First-principles data

Calculations on B₃AlN₂As₂ in Pm, no. 6 with LAK (remark: doubtful: it includes the strain energy of another functional's geometry) yield an E_f of -0.23 eV per atom. Calculations on Ru₇Ir in Fm-3m, no. 225 with RPA@r²SCAN yield an E_f of 0.05 eV per atom. Calculations on BiS2 in C2/m with r²SCAN+D3(BJ) yield an E_f of -0.43 eV per atom. With GGA-PBEsol, we obtain for BiGaO2S in P4mm an E_f of -1.30 eV per atom.